[LDA] lithium niobite (LiNbO2), antimony-for-lithium substitution (Sb(Li)), 1 in 8: calculated energy gap between occupied and unoccupied states = 0.047 eV
[r²SCAN] monoclinic Ru5Rh [Cm]: N(E) within ~0.2 eV of EF = 0.828 states/eV per atom
[PBEsol] orthorhombic Zr4Ta2NiGe2 [Amm2]: E_f = -0.44 eV/atom
[PBEsol] monoclinic Li2NbO3 [C2/m], indium-for-niobium substitution (In(Nb)), 1 in 6: ΔE_sub = 2.82 eV
[PET-OMAD-S (machine-learned potential)] monoclinic Ba3Zn2SnPb3 [Cm]: θD from elastic constants = 154.8 K
[r2SCAN+SOC] tetragonal Mg2Ir5AlB2 [P4/mbm], neutral magnesium antisite on the aluminum site (Mg(Al)), 40-atom cell, from the pure elements: formation energy E_f = 1.66 eV
[HSE06] monoclinic ZnAu2F8 [P21/c], cadmium-for-zinc substitution (Cd(Zn)), 1 in 4: calculated largest gap near EF = 4.132 eV, calculated energy gap between occupied and unoccupied states = 4.132 eV
[PET-MAD-S 1.6+D3(BJ) (machine-learned potential)] InGa3Se4Te4 [P1]: volume per atom = 27.9 Å³ per atom